Re$_{2}$MoTi (space group Fm-3m) was studied in r2SCAN, where its volume-normalized absorption cross-section of a small spherical particle in water, averaged over λ = 700–1350 nm equals 2.7 μm² per μm³ and its volume-normalized absorption cross-section of a small spherical particle in water, averaged over λ = 400–700 nm equals 9.4 μm² per μm³.
Within r2SCAN, Cd$_{2}$PdSr$_{6}$ (space group P-62m) is found to have a volume-normalized absorption cross-section of a small spherical particle in water, averaged over λ = 700–1350 nm of 6.4 μm² per μm³ and a volume-normalized absorption cross-section of a small spherical particle in water, averaged over λ = 400–700 nm of 54.9 μm² per μm³.
Within r2SCAN, Pt2Si (space group I4/mmm) is found to have a volume-normalized absorption cross-section of a small spherical particle in water, averaged over λ = 700–1350 nm of 4.4 μm² per μm³ and a volume-normalized absorption cross-section of a small spherical particle in water, averaged over λ = 400–700 nm of 19.8 μm² per μm³.
RhAu3Sn4 (space group P-3m1) was studied in r2SCAN+rVV10, where its volume-normalized absorption cross-section of a small spherical particle in water, averaged over λ = 700–1350 nm equals 3.7 μm² per μm³ and its volume-normalized absorption cross-section of a small spherical particle in water, averaged over λ = 400–700 nm equals 13.8 μm² per μm³.
LiNiSb (space group P63/mmc) (wavelength: 633, thickness: 10) was studied in PBEsol, where its volume-normalized absorption cross-section of a small spherical particle in water, averaged over λ = 700–1350 nm equals 7.5 μm² per μm³ and its mean imaginary relative permittivity ε″ due to interband transitions in the 800–2500 nm range equals 21.4.
PtSr$_{3}$ (space group Cmcm) was studied in r2SCAN, where its volume-normalized absorption cross-section of a small spherical particle in water, averaged over λ = 700–1350 nm equals 8.3 μm² per μm³ and its volume-normalized absorption cross-section of a small spherical particle in water, averaged over λ = 400–700 nm equals 43.7 μm² per μm³.
Within r2SCAN, RhLi$_{2}$Si (space group F-43m) is found to have a volume-normalized absorption cross-section of a small spherical particle in water, averaged over λ = 700–1350 nm of 3.0 μm² per μm³ and a volume-normalized absorption cross-section of a small spherical particle in water, averaged over λ = 400–700 nm of 27.8 μm² per μm³.
Within r2SCAN, InCuMg (space group Pnma) (wavelength: 633, thickness: 10) is found to have a volume-normalized absorption cross-section of a small spherical particle in water, averaged over λ = 700–1350 nm of 2.8 μm² per μm³ and a mean imaginary relative permittivity ε″ due to interband transitions in the 800–2500 nm range of 51.6.
Within r2SCAN+rVV10, RhMgLu$_{2}$ (space group Fm-3m) is found to have a volume-normalized absorption cross-section of a small spherical particle in water, averaged over λ = 700–1350 nm of 11.4 μm² per μm³ and a volume-normalized absorption cross-section of a small spherical particle in water, averaged over λ = 400–700 nm of 17.3 μm² per μm³.
Ir3Pt4Cu2 (space group P-3m1) was studied in r2SCAN+rVV10, where its volume-normalized absorption cross-section of a small spherical particle in water, averaged over λ = 700–1350 nm equals 1.8 μm² per μm³ and its volume-normalized absorption cross-section of a small spherical particle in water, averaged over λ = 400–700 nm equals 10.6 μm² per μm³.
Nb$_{2}$SrBaO$_{6}$ (space group P4/mmm) was studied in r2SCAN, where its volume-normalized absorption cross-section of a small spherical particle in water, averaged over λ = 700–1350 nm equals 52.9 μm² per μm³ and its volume-normalized absorption cross-section of a small spherical particle in water, averaged over λ = 400–700 nm equals 11.0 μm² per μm³.
Within r2SCAN, Pt2PdSi (space group Cmcm) is found to have a volume-normalized absorption cross-section of a small spherical particle in water, averaged over λ = 700–1350 nm of 5.5 μm² per μm³ and a volume-normalized absorption cross-section of a small spherical particle in water, averaged over λ = 400–700 nm of 18.4 μm² per μm³.
Within r2SCAN, In$_{2}$NiCa (space group Cmcm) is found to have a volume-normalized absorption cross-section of a small spherical particle in water, averaged over λ = 700–1350 nm of 7.0 μm² per μm³ and a volume-normalized absorption cross-section of a small spherical particle in water, averaged over λ = 400–700 nm of 16.0 μm² per μm³.
Nb6PdHg (space group Pm-3) (wavelength: 633, thickness: 10) was studied in r2SCAN, where its volume-normalized absorption cross-section of a small spherical particle in water, averaged over λ = 700–1350 nm equals 2.9 μm² per μm³ and its mean imaginary relative permittivity ε″ due to interband transitions in the 800–2500 nm range equals 72.3.
Within PBEsol, Ga$_{4}$AuMg (space group I4/mcm) (wavelength: 633, thickness: 10) is found to have a volume-normalized absorption cross-section of a small spherical particle in water, averaged over λ = 700–1350 nm of 2.1 μm² per μm³ and a mean imaginary relative permittivity ε″ due to interband transitions in the 800–2500 nm range of 72.4.
AgTe2 (space group P-3m1) was studied in r2SCAN+rVV10, where its volume-normalized absorption cross-section of a small spherical particle in water, averaged over λ = 700–1350 nm equals 2.0 μm² per μm³ and its volume-normalized absorption cross-section of a small spherical particle in water, averaged over λ = 400–700 nm equals 12.1 μm² per μm³.